compound & space group & theory & lattice thermal conductivity along the most conductive direction at room temperature (BTE, r2SCAN) [W/mK] \\
\hline
AgZn$_2$GaTe$_4$ & I$\bar{4}$2m, tetragonal & r²SCAN+rVV10 & 4.52 \\